Computed values

## VN (vanadium mononitride) (No. 187), H(i) diffusion, parallel to [001] (direction of maximum diffusivity), quantum tunneling not included
RPBE + harmonic transition-state theory on rescaled r²SCAN geometries and vibrations results
remark: not checked against measurements
log10 of the diffusivity in m²/s (100 °C): -15.4
log10 of the diffusivity in m²/s (400 °C): -10.9
log10 of the diffusivity in m²/s (800 °C): -8.8
activation energy of diffusion (Arrhenius slope at 400 °C): 0.75 eV
log10 of the diffusion prefactor D0 in m²/s (400 °C): -5.2

## TaN (P-6m2), B migration by the interstitial mechanism, at rest B takes a site of N and pushes that atom out, in the slowest direction, along [001]
r²SCAN+rVV10 + harmonic transition-state theory on rescaled r²SCAN geometries and vibrations results
remark: not checked against measurements; the path seems to pass a lower site, so the real barrier is higher; most of the impurity would be trapped at vacancies, so a measured diffusivity would be lower; reaching this path from the most stable site may cost more
log10 of the diffusivity in m²/s (100 °C): -44.2
log10 of the diffusivity in m²/s (400 °C): -27.4
log10 of the diffusivity in m²/s (800 °C): -19.7
activation energy of diffusion (Arrhenius slope at 400 °C): 2.78 eV
log10 of the diffusion prefactor D0 in m²/s (400 °C): -6.6

## TiSi (titanium monosilicide) (No. 62), C(i) diffusion, slowest direction, parallel to [001]
PBEsol + harmonic transition-state theory on rescaled r²SCAN geometries and vibrations results
remark: not checked against measurements; reaching this path from the most stable site may cost more
log10 of the diffusivity in m²/s (100 °C): -30.4
log10 of the diffusivity in m²/s (400 °C): -19.6
log10 of the diffusivity in m²/s (800 °C): -14.6
activation energy of diffusion (Arrhenius slope at 400 °C): 1.79 eV
log10 of the diffusion prefactor D0 in m²/s (400 °C): -6.2

## CuAl2 (copper dialuminide) (No. 140), N(i) diffusion, direction of minimum diffusivity, lying in the (001) plane
RPBE + harmonic transition-state theory on rescaled r²SCAN geometries and vibrations results
remark: not checked against measurements
log10 of the diffusivity in m²/s (100 °C): -36.3
log10 of the diffusivity in m²/s (400 °C): -22.6
log10 of the diffusivity in m²/s (800 °C): -16.2
activation energy of diffusion (Arrhenius slope at 400 °C): 2.29 eV
log10 of the diffusion prefactor D0 in m²/s (400 °C): -5.4